We ran r2SCAN+rVV10 on orthorhombic cesium cobalt sulfide Cs2CoS2 in Ibam and found that its shear modulus is 6.8 GPa, its Young's modulus is 18.7 GPa, its Poisson's ratio σ is 0.38, its crystallographic density D_x is 4.21 g/cm³, its B is 25.4 GPa and its universal anisotropic index is 13.
We ran r2SCAN+rVV10 on Na2SrThCl8 in P2/m and found that its distance to the convex hull is 80 meV per atom, its E_coh is 4.20 eV/atom, its crystallographic density D_x is 3.06 g/cm³ and its ΔE_f with SOC is -2.448 eV/atom.
When rhombohedral cerium yttrium sulfide CeYS2 in R-3m is calculated with DFT (r2SCAN), the heat of formation is -2.32 eV/atom.
When orthorhombic thallium lutetium beryllium sulfide TlLuBeS3 in Cmcm is calculated with hybrid DFT (HSE06), the calculated smallest direct gap is 3.31 eV, the calculated E_gap with SO coupling is 2.74 eV and the calculated SOC-corrected minimum direct gap is 3.29 eV.
We ran hybrid DFT (HSE06) on C11H14Cl2N2Sn in P-1 and found that its calculated smallest direct gap is 3.71 eV, its calculated E_gap with SO coupling is 3.57 eV and its calculated SOC-corrected minimum direct gap is 3.71 eV.
We ran r2SCAN+U on KNa2LiFe2Ti2Si8O24 in Cc and found that its energy separation to the next valence band of the same spin is 0.00 eV and its absolute energy difference between the majority- and minority-spin VBMs is 1.29 eV.
When monoclinic zirconium tritelluride in P21/m is calculated with r2SCAN+rVV10, the V_zz at the Zr nucleus is 1.24 ×10²¹ V/m², the η_Q(Zr) is 0.71, the magnitude of e²qQ/h at the Zr site is 5.29 MHz and the highest Zr NQR frequency is 1.47 MHz.
When rhombohedral thallium nickel hafnium oxide Tl2NiHfO6 in R3 is calculated with r2SCAN+U, the 6s orbital population per Tl atom (occupied states) is 0.8, the centre of gravity of the occupied Tl 6s states with respect to the top of the valence band is -5.46 eV, the 6p orbital population per Tl atom (occupied states) is 0.7, the centre of gravity of the occupied Tl 6p states with respect to the top of the valence band is -3.22 eV, the 3d orbital population per Ni atom (occupied states) is 8.2 and the centre of gravity of the occupied Ni 3d states with respect to the top of the valence band is -2.25 eV.
When Ta3Ni4Si4 in Immm is calculated with DFT (r2SCAN), the shear modulus is 110 GPa, the Young's modulus is 284 GPa, the Poisson's ratio σ is 0.29, the crystallographic density D_x is 10.3 g/cm³, the B is 227 GPa and the universal anisotropic index is 0.29.
When orthorhombic KCuZrTeS2 in Cmcm is calculated with r2SCAN+rVV10, the reflectance at 450 nm is 39 %, the reflectance at 550 nm is 31 %, the reflectance at 633 nm is 36 % and the reflectance at 650 nm is 36 %.
When monoclinic Tl2TeSe2 in C2/c is calculated with r2SCAN+rVV10, the V_zz at the Tl nucleus is -10.2 ×10²¹ V/m², the η_Q(Tl) is 0.61, the V_zz at the Te nucleus is 89.6 ×10²¹ V/m², the η_Q(Te) is 0.03, the V_zz at the Se nucleus is 44.6 ×10²¹ V/m² and the η_Q(Se) is 0.63.
When C14H20N4S in P21 is calculated with r2SCAN+rVV10, the 3p orbital population per S atom (occupied states) is 4.5 and the centre of gravity of the occupied S 3p states with respect to the top of the valence band is -1.01 eV.